According to PET-OMAD-S (machine-learned potential), LaTa2Ru3 [#123] has an elastic stiffness constant C44 of 31.39 GPa, a Poisson's ratio (Hill) of 0.342, a longitudinal sound velocity vl (polycrystalline) of 4.431 km/s, a transverse elastic wave velocity in the polycrystal of 2.173 km/s and an elastic Debye temperature θD of 279.8 K.

At the PET-MAD-S 1.6 (machine-learned potential) level, Ru3Ge2 [#164] shows an elastic stiffness constant C44 of 51.59 GPa, a Poisson's ratio (Hill) of 0.360, a longitudinal sound velocity vl (polycrystalline) of 4.926 km/s, a transverse elastic wave velocity in the polycrystal of 2.303 km/s and an elastic Debye temperature θD of 312.8 K.

At the PET-OMat-S (machine-learned potential) level, HfZrNb2V4Ge4 [#107] shows an elastic stiffness constant C44 of 89.19 GPa, a Poisson's ratio (Hill) of 0.341, a longitudinal sound velocity vl (polycrystalline) of 5.425 km/s, a transverse elastic wave velocity in the polycrystal of 2.667 km/s and an elastic Debye temperature θD of 352.5 K.

According to SevenNet-0 (machine-learned potential), BaZn2GaSn [#107] (remark: doubtful: it relaxed to a cell whose proportions differ from the given one's by over 8%) has an elastic stiffness constant C44 of 8.38 GPa, a Poisson's ratio (Hill) of 0.389, a longitudinal sound velocity vl (polycrystalline) of 2.814 km/s, a transverse elastic wave velocity in the polycrystal of 1.202 km/s and an elastic Debye temperature θD of 139.3 K.